First-principles data

* B2 ScRh, r²SCAN geometry: PBEsol + Boltzmann transport with a constant mean free path (remark: the same calculation in r2SCAN missed its lab check) apparent carrier density from the size of the mean Hall coefficient at 295 K 4.91 ×10²² cm⁻³, Hall mobility at 295 K per nm of mean free path 0.777 cm²/(V s)
* bare, unpassivated ($\bar{1}$11) surface of the monoclinic polymorph of HfO$_2$, F atom (in F5W; bonded to W; F-W 1.86 Å; one of 2 alike) of reacted WF6 (split into F5W (on Hf and O) and F (on Hf)), surface coverage 0.76 nm⁻²: r2SCAN on r2SCAN+rVV10 geometries (remark: other products may be lower) Bader charge of F (ground state) -0.58 e, Bader charge of F (with the core hole, counting its charge) 0.06 e, adsorbate's gain of Bader electrons with the core hole (which overstates the charge transfer) 0.34
* Zn adatom on free-standing O-doped 1H-TaS$_2$ monolayer (one upper-face S replaced by O), landing site for approach from below: rev-vdW-DF2 (remark: the same calculation in r2SCAN+rVV10 missed its lab check) height above the sheet's mid-plane -2.81 Å
* amorphous 5:1:6 indium-gallium-zinc oxide, In atom (with a share of the trapped electrons; neighbours O at 2.22, 2.27, 2.31 and 2.62 Å; nearest metal Zn at 2.91 Å; 2.6 Å from the defect) at an O vacancy holding one H (charge -1; as H on metal; the missing O was bonded to 4 In; nearest metals In at 1.7 Å, In at 2.2 Å, In at 2.3 Å, In at 2.6 Å and In at 3.7 Å): HSE06 ΔSCF on r2SCAN geometries (remark: not checked against measurements; a learned potential made the glass; it may ionize in a larger cell; metals trap two of the electrons, and in HSE06 such forms are almost never as stable as charge +1; without the cell's charged background, about 0.2 eV higher per unit of positive charge) core-level In 3d binding-energy shift (relative to its element's mean in the defect-free film) -0.78 eV
* wet-etch step in which HF in water breaks the Sc-O bond of the Sc$_2$O$_3$ cluster model Sc(OH)F(H$_2$O)-OSc(OH)$_2$(H$_2$O), 3 additional explicit water molecules, 1 M etchant, pathway in which the metal first binds the incoming group: LC-ωPBE-D3(BJ)/SMD//B3LYP-D4 (remark: this method missed its lab check; includes the metal's uptake of water; the metal may hold too few waters; forms with a further bridge, which can be much lower, were left out) Gibbs energy of the reactant complex relative to the separated reactants (25 °C) -70.4 kJ/mol, Gibbs energy of the first transition state relative to the separated reactants (Sc-F forms, 25 °C) -32.1 kJ/mol, Gibbs energy of the intermediate relative to the separated reactants (with the bond whole and a new group other than water on the metal, 25 °C) -97.1 kJ/mol, Gibbs energy of the second transition state relative to the separated reactants (Sc-O breaks, 25 °C) -50.5 kJ/mol, Gibbs energy of the product complex relative to the separated reactants (25 °C) -85.6 kJ/mol
* nitrogen incorporated in place of oxygen in an amorphous oxide of In, Ga and Zn in the atomic ratio 2:1:3, site: O, original bond lengths: O–Zn 1.98 and 2.02 Å, O–In 2.07 and 2.23 Å: r2SCAN meta-GGA (remark: a learned potential made the glass; not checked against measurements, and a related check on crystals missed; one site in one model) transition level above valence band (+1/-1) 0.35 eV
* clean NiO(100), reaction Ni* + SiF4(g) → [1 Si in Ni's place, with 2 F adsorbed]* + NiF2(g) at a top Ni atom (originally bonded to 5 O), cell area 1.38 nm²: HSE06-D3(BJ)//r2SCAN+rVV10 (remark: not checked against measurements) reaction energy of the conversion 2.86 eV
* ZnF$_2$* on Ru(0001): RPBE//rev-vdW-DF2 (remark: the same calculation in rev-vdW-DF2 missed its lab check on binding energies) harmonic free energy of adsorption at 10 Pa (200 °C) 0.20 eV, harmonic free energy of adsorption at 10 Pa (300 °C) 0.44 eV, harmonic free energy of adsorption at 10 Pa (400 °C) 0.66 eV
* clean Si(001)-2×1, band of the antisymmetric Si-H stretch of SiH2 bonded to C and Ge (one mode per cell) at the reacting site after the step SiH3CH3(g) → SiH2CH3* + H* (at neighbouring atoms of two dimers in one row (bare Si and bare Ge)), 2.4 nm² cell: GGA-PBEsol (remark: the product may have lower forms) harmonic wavenumber 2150 cm-1
* wet-etch step in which HCl in water breaks the Ge-O bond of the GeO$_2$ cluster model Ge(OGeH$_3$)(OH)$_2$-OGeH$_3$, 3 extra explicit H2O, [preassociated etchant] = 1 M, associative mechanism: LC-ωPBE-D3(BJ)/SMD//B3LYP-D4 (remark: this method missed its lab check) Gibbs energy barrier at 25 °C (largest rise from the reactants or any minimum reached first) 24.8 kJ/mol, log10 of the Eyring rate per bond in s⁻¹ (25 °C, 1 mol/L of preassociated etchant) 8.5
* gas-phase ion-pair formation e⁻ + GaBr3(PMe3) → GaBr2(PMe3)⁺ + Br⁻ + e⁻: B2GP-PLYP-D3(BJ)//ωB97X-D3(BJ) (remark: not checked against measurements) thermochemical threshold energy at 0 K 6.54 eV
* H$_2$SO$_4$-assisted hydrolysis of the Si–N bond in the silicon nitride cluster model Si(NHSiH$_3$)$_2$F-NHSiH$_3$ in aqueous solution, 3 extra explicit H2O, [preassociated etchant] = 1 M, associative mechanism: ωB97M-V/SMD//B3LYP-D4 (remark: this method missed its lab check) electronic energy of the reactant complex relative to the separated reactants -28.7 kJ/mol, electronic energy of the first intermediate relative to the separated reactants (adduct) -70.1 kJ/mol, electronic energy of the second transition state relative to the separated reactants (H transfer) -42.3 kJ/mol, electronic energy of the second intermediate relative to the separated reactants (adduct) -66.8 kJ/mol, electronic energy of the third transition state relative to the separated reactants (Si-O forms) -49.5 kJ/mol, electronic energy of the third intermediate relative to the separated reactants (adduct) -97.1 kJ/mol
* adsorbed InCl$_3$ on hydroxylated alpha-Al$_2$O$_3$(0001), 15.3 bridging OH/nm², 0.73 intact molecules per nm²: rev-vdW-DF2//r2SCAN+rVV10 (remark: not checked against measurements; counts from the monomer, though the vapour can be largely dimers) adsorption energy (negative if bound) -2.16 eV
* gas-phase reaction between RhCl(CO)$_2$ and SiCl$_3$ yielding Rh(CO)$_2$ and SiCl$_4$ by abstraction: ωB97X-D3(BJ) Rh-Cl distance (reacting bond in the first reactant) 2.24 Å, Rh-Cl Mayer bond order (reacting bond in the first reactant) 0.84, Hirshfeld charge on the Rh in the first reactant 0.27 e
* gas-phase negative ion formation via e⁻ + MoCl$_2$Br → MoCl$_2$⁻ + Br: r2SCAN-D4//ωB97X-D3(BJ) (remark: not checked against measurements) thermochemical threshold energy at 0 K 1.12 eV
* acid attack by aqueous H$_3$O⁺ on the silicon nitride model cluster SiF$_3$-NH$_2$ with hydrolysis of its Si–N bond, 3 added explicit waters, c(etchant) = 1 mol/L, along the associative path: DLPNO-CCSD(T)/CBS//B3LYP-D4 plus ωB97M-V/SMD solvation (remark: this method missed its lab check; probably too high, as the hydronium must stay beside the bond; ωB97M-V's Si-N barriers are far below those from measured etch rates) Gibbs energy barrier at 25 °C (largest rise from the reactants or any minimum reached first, even off the path) 61.8 kJ/mol, log10 of the Eyring rate per bond in s⁻¹ (25 °C, 1 mol/L of etchant) 2.0
* Nb (No. 229), arsenic on a niobium site at a coherent twin boundary (CTB) on (112), after a lateral shift from the ideal structure: RPBE on r2SCAN geometries (remark: not checked against measurements; the reference site may not be converged) segregation energy (on the site nearest the fault plane, negative if bound) -0.151 eV
* anatase TiO$_2$ (No. 141), Fe$_\text{Ti}$ center, charge 0, spin 2, about D2d symmetry, nucleus: Ti with 6 O at 1.88 to 2.01 Å, 3.04 Å from the atom with the most spin, mean of 4 alike: HSE06 hybrid DFT (remark: hardly checked against measurements for such a metal) principal ⁴⁷Ti hyperfine value (smallest in size) -0.49 MHz, principal ⁴⁷Ti hyperfine value (middle in size) -0.58 MHz, principal ⁴⁷Ti hyperfine value (largest in size) -1.21 MHz, core-polarization part of the isotropic ⁴⁷Ti hyperfine coupling 0.06 MHz
* Ag cluster with 2 atoms on θ-TaN(0001), the next N sites being fully occupied by NH, most favorable adsorption geometry found, cluster unreacted with the surface: GGA-PBEsol (remark: the same calculation in r2SCAN+rVV10 missed its lab check; an idealized termination) binding energy per atom against isolated adatoms (positive if bound) 0.81 eV, energy to detach one atom as an isolated adatom 1.62 eV, energy per atom relative to the bulk metal 1.77 eV, binding energy per atom against free atoms (positive if bound) 1.32 eV
* O vacancy near the nitrided SiO$_2$/4H-SiC interface (polar faces), nitrided SiO$_2$/4H-SiC(0001) interface 1 (Si face), 0.9 Å into the a-SiO$_2$, site coordinated by 2 Si: HISS (remark: one site in one model; the same calculation in HSE06 missed its lab check) transition level above valence band of 4H-SiC (+2/0) 0.57 eV
* gaseous SnH2(py), name: dihydrido(pyridine)tin: ωB97M-V without VV10//ωB97X-D3(BJ) (remark: not checked against measurements) mean static electronic polarizability 17.5 Å³
* reaction MoO2Br2(g) + 2 H2(g) + 2/3 NH3(g) → Mo(s) + 1/3 N2(g) + 2 HBr(g) + 2 H2O(g): ωB97M(2) with measured sublimation enthalpies (remark: the same calculation in ωB97M-V missed its lab check) reaction enthalpy at 298 K 0.34 eV
* gas-phase DI channel e⁻ + RhBr(CO)$_3$ → 2e⁻ + Rh(CO)$_3$⁺ + Br: ωB97M-V//ωB97X-D3(BJ) (remark: not checked against measurements) thermochemical threshold energy at 0 K 10.44 eV
* NiAl (No. 221), Mn diffusion via vacancies, replacing nickel, with a nickel-site vacancy as its partner: r2SCAN meta-GGA magnetic moment of Mn (at the transition state) 3.21 μB, relaxation volume (at the transition state) 8.2 Å³, shortest Mn-Al distance (at the transition state) 2.53 Å, shortest Mn-Ni distance (at the transition state) 2.80 Å
* anatase cell of 8 TiO$_2$ units with 3 of its titanium atoms replaced by germanium, space group P2, single quasi-random configuration, relaxed stress-free cell, referred to ideal anatase axes with a ≤ b: r2SCAN+rVV10 (remark: not checked against measurements) lattice constant a 3.739 Å, lattice constant b 3.739 Å, lattice constant c 9.429 Å, volume per formula unit 32.96 Å³, largest deviation of a cell angle from 90° 0.2 degrees
* an isolated pair of neutral Ni and W atoms, lowest electronic state found, classical scattering by the repulsive part of the potential, by centre-of-mass energy: scalar-relativistic PBE0 (remark: not checked against measurements) momentum-transfer cross section (at 100 eV) 3.99 Å², momentum-transfer cross section (at 300 eV) 2.64 Å², momentum-transfer cross section (at 1000 eV) 1.56 Å², momentum-transfer cross section (at 3000 eV) 0.880 Å²
* gaseous BMe3(OH2), name: aquatrimethylboron: binary-encounter-Bethe (BEB) theory on Hartree-Fock orbitals with an ωB97M-V threshold (remark: not checked against measurements) total electron-impact ionization cross section at 100 eV 13.3 Å², total electron-impact ionization cross section at 200 eV 10.6 Å², total electron-impact ionization cross section at 500 eV 6.19 Å², total electron-impact ionization cross section at 1000 eV 3.75 Å²
* gas-phase dissociative ionization e⁻ + BMe2(O2CH) → BMe(O2CH)⁺ + CH3 + 2 e⁻: B2GP-PLYP-D3(BJ)//ωB97X-D3(BJ) (remark: not checked against measurements) thermochemical threshold energy at 0 K 10.50 eV
* V_O with NH added, near the amorphous HfO$_2$/amorphous In$_2$O$_3$ interface, d$_{int}$ = 1.0 Å (in a-HfO$_2$, from interface #1): HSE06 hybrid DFT (remark: one site in one model; the passivant doesn't stay bonded at the defect; this method missed its lab check) isotropic N-14 hyperfine coupling of the atom with the most spin (charge state +1) 23.6 MHz
* gas-phase dissociative ionization e⁻ + Si(iBu)Cl2 → SiCl2 + iBu⁺ (rearranged) + 2 e⁻: PBE0-D3(BJ)//ωB97X-D3(BJ) (remark: not checked against measurements) thermochemical threshold energy at 0 K 8.51 eV
* clean RuAl(110), surface Al atom (bonded to 6 Ru and 3 Al, and to Cl of the adsorbate; level with the adsorbate-free surface's top heavy atom) beside reacted WOCl4 (split into Cl3OW (on Al and Ru) and Cl (on Al and Ru)), surface coverage 1.00 nm⁻²: PBEsol ΔSCF on r2SCAN+rVV10 geometries (remark: its lab check passed, but had no case like this; its calibration, in a metal, may not carry over; other products may be lower) core-level Al 2p3/2 binding energy (from the Fermi level, calibrated to one measured line) 72.24 eV
* amorphous In-Zn oxide (In:Zn = 5:1), O vacancy holding two H (charge +1; as two H on metals; the missing O was bonded to 3 In; nearest metals In at 2.1 Å, In at 2.1 Å, In at 2.2 Å, Zn at 3.3 Å and Zn at 3.4 Å): HSE06 hybrid DFT (remark: not checked against measurements; a learned potential made the glass; the structure isn't a minimum in HSE06) energy relative to the mean of the two neighbouring charge states (positive if this form is never stable) 2.23 eV